GaIn₂As₃ in No. 8 by r²SCAN -> lattice constant a 7.307 Å, lattice constant b 12.63 Å, lattice constant c 4.205 Å, density 5.483 g/cm³, mean distance to the nearest neighbour 2.519 Å, mean distance from In to its 4 nearest neighbours 2.635 Å
ordered WS₀.₅Se₁.₅ in No. 156, P atom occupying a Se lattice site (P_Se) (site 2 of 3), 1 in 12 by rev-vdW-DF2 -> lattice constant a 3.274 Å, lattice constant c 12.71 Å, mean distance from the doped site to its 3 nearest neighbours 2.435 Å, change in volume per atom -1.317 %
zinc-blende AlP in F-43m, Se substituting for P, 1 in 27 by PBE -> lattice constant a 5.515 Å, mean distance from the doped site to its 4 nearest neighbours 2.541 Å, change in volume per atom 0.161 %
ZrSeTe in P3m1 by r2SCAN+D3(BJ) -> lattice constant a 3.886 Å, lattice constant c 6.480 Å
WHfCN in No. 156, Zr atom occupying a Hf lattice site (Zr_Hf), 1 in 9 by r²SCAN -> lattice constant a 2.989 Å, lattice constant c 5.789 Å, mean distance from the doped site to its 6 nearest neighbours 2.336 Å, change in volume per atom 0.228 %
K2SnGeSb2 in P3m1, In substituting for Sn (site 1 of 2), 1 in 8 by r²SCAN -> lattice constant a 4.294 Å, lattice constant c 25.94 Å, mean distance from the doped site to its 3 nearest neighbours 2.911 Å, change in volume per atom -0.001 %
PdRuGe₂ in No. 4 by PBEsol -> lattice constant a 4.837 Å, lattice constant b 4.867 Å, lattice constant c 4.901 Å, density 10.16 g/cm³, mean distance to the nearest neighbour 2.496 Å, β of the conventional cell 91.51 °
chlorargyrite (silver chloride), S atom occupying a Cl lattice site (S_Cl), 1 in 16 by PBE -> lattice constant a 5.624 Å, mean distance from the doped site to its 6 nearest neighbours 2.548 Å, change in volume per atom 0.957 %
ordered Sc₀.₂₅In₀.₂₅Al₀.₅N in No. 82, under -1% of biaxial strain in the (001) plane by PBEsol -> lattice constant a 4.640 Å, lattice constant c 9.198 Å
rutile tin dioxide in No. 136, F atom occupying an O lattice site (F_O), under +3% of biaxial strain in the (001) plane, 12.5% F by PBE -> lattice constant a 4.965 Å, lattice constant c 3.295 Å, mean distance from the doped site to its 3 nearest neighbours 2.273 Å, change in volume per atom 3.333 %
ordered Ga₀.₂₅In₀.₇₅N in No. 215, C atom occupying a N lattice site (C_N), 6.25% C by PBE -> lattice constant a 4.933 Å, mean distance from the doped site to its 4 nearest neighbours 2.140 Å, change in volume per atom 0.540 %
wurtzite gallium nitride by PBEsol -> lattice constant a 3.183 Å, lattice constant c 5.186 Å, density 6.110 g/cm³, mean distance to the nearest neighbour 1.946 Å, shortest distance between two atoms 1.946 Å [expt.: a = 3.19 Å (300 K), density 6.1 g/cm³ (wurtzite, 300 K)]
Zn₂CdS₃ in No. 119, In atom occupying a Cd lattice site (In_Cd), 1 in 5 by PBE -> lattice constant a 3.960 Å, lattice constant c 17.08 Å, mean distance from the doped site to its 4 nearest neighbours 2.608 Å, change in volume per atom 1.414 %
ordered SrCaSi₀.₅Ge₀.₅ in No. 31, Sc atom occupying a Ca lattice site (Sc_Ca) (next to 1 Ge and 3 Si), 1 in 8 by PBEsol -> lattice constant a 4.878 Å, lattice constant b 7.997 Å, lattice constant c 8.935 Å, mean distance from the doped site to its 4 nearest neighbours 2.830 Å, change in volume per atom -1.789 %
Cd₆S₃SeTe₂ in No. 156, Au atom occupying a Cd lattice site (Au_Cd) (site 3 of 6), 1 in 18 by PBEsol -> lattice constant a 4.269 Å, lattice constant c 21.29 Å, change in volume per atom -1.122 %
β-tin-type indium antimonide, Sn atom occupying a Sb lattice site (Sn_Sb), under -0.8% of biaxial strain in the (001) plane, 25% Sn by PBEsol -> lattice constant a 5.763 Å, lattice constant c 3.196 Å, mean distance from the doped site to its 6 nearest neighbours 3.060 Å, change in volume per atom 0.574 %